Computed values

wurtz-stannite Cu2CdSiS4, H(i) center, defect formation energy minimized over growth conditions | r2SCAN with HSE06 band edges | E_form (E_F at midgap) 2.01 eV
Y2SiO5 (P21/c), Al on Si's site | HSE06 | (-1/0) acceptor level above the valence band 1.13 eV | (-1/0) acceptor level below the conduction band 5.39 eV
Ba2Al2S5 (C2/c), (110) surface, ending in S over Ba | r2SCAN+rVV10 | offset of occupied surface levels above the VB edge 0.86 eV | depth of empty surface states below the conduction band minimum 0.28 eV | azimuthally averaged tensile surface stress 0.3 N/m
hexagonal Cs3W2Cl9(0001) (P63/mmc), Cs termination above 3 Cl | r2SCAN+U+rVV10 | out-of-plane displacement of outer cesium atoms (positive away from the slab centre) -0.12 Å